compound & symmetry & functional & density of states within about 0.2 eV of the Fermi level [states/eV per atom] & mean Fermi velocity [10⁵ m/s] \\
\hline
NPdV$_2$ & R3m & OFR2 & 0.675 & 2.984 \\